DFT results

r2SCAN+rVV10 run on bare wurtzite ZnO(10-10), band of the antisymmetric Hf-O stretch of O bonded to Hf and three Zn (mixed with the Zn-O stretch of O bonded to Hf and three Zn; one mode per cell) at the reacting site after the step HfCl4 → HfCl3* + Cl*, 1.3 nm² cell (remark: the product may have lower forms) finished: average interatomic distance in the bonds that stretch = 2.017 Å, bond-parallel Cartesian force constant k_∥ between the two bonded atoms = 11.4 eV/Å²
r2SCAN run on added nitrogen atom in amorphous Ta50Si20N30, single supercell, lowest-energy position, d(Ta) = 1.95, 2.08, 2.16, 2.17 Å (remark: a learned potential made the glass) finished: lowest of the three N vibrational frequencies with host atoms fixed = 311 cm-1, frozen-host N vibrational frequency ν_2 (second of three in ascending order) = 536 cm-1, N vibrational frequency (frozen host, highest of three modes) = 732 cm-1